Computed values

1. AlB3P3As (Pm), neutral V_As, 32-atom supercell, elemental reference states: HSE06 (remark: doubtful: it includes the strain energy of another functional's geometry) formation energy 3.28 eV
2. Al5GaSb6 (R3), neutral V_Al (site 1 of 3), 48-atom supercell, elemental reference states: r2SCAN formation energy 3.06 eV
3. NiMgF5 (C2/c), neutral Mg_Ni, 28-atom supercell, elemental reference states: r²SCAN+rVV10 (remark: not the ground state; doubtful: it includes the strain energy of another functional's geometry) formation energy -3.92 eV
4. Pb8S5Se3 (Pmm2), neutral H_i, 32-atom supercell, elemental reference states: r2SCAN formation energy 1.34 eV
5. Zr4GeP2 (P21/m), neutral V_P, 28-atom supercell, elemental reference states: PET-MAD-S 1.6 (machine-learned potential) formation energy 3.98 eV
6. GaHf4C2Se (P-6m2), neutral V_C, 32-atom supercell, elemental reference states: MACE-MPA-0 (machine-learned potential) formation energy 2.97 eV
7. Zn8SSe7 (P3m1), neutral Zn vacancy (site 3 of 8), 48-atom cell, from the pure elements: PBEsol formation energy 3.17 eV
8. ZnMg3Ba4 (P4/mmm), neutral Zn_Mg (next to 8 Ba and 6 Mg), 32-atom supercell, elemental reference states: HSE06 (remark: doubtful: it includes the strain energy of another functional's geometry) formation energy -0.10 eV
9. Nb2BiCsO7 (Pmc21), neutral V_Nb, 44-atom supercell, elemental reference states: PBEsol (remark: doubtful) formation energy 12.31 eV
10. Sc4Y (C2/m), neutral Y_Sc, 30-atom host supercell, Y-rich regime: LDA (remark: doubtful: it includes the strain energy of another functional's geometry) formation energy -0.07 eV
11. Hf6ZrCN6 (R3m), neutral N vacancy (site 6 of 6), 42-atom cell, from the pure elements: HSE06 (remark: doubtful: it includes the strain energy of another functional's geometry) formation energy 3.23 eV
12. TiHf4NbC6 (P3m1), neutral C interstitial, 48-atom cell, from the pure elements: AM05 (remark: doubtful: it includes the strain energy of another functional's geometry) formation energy 2.40 eV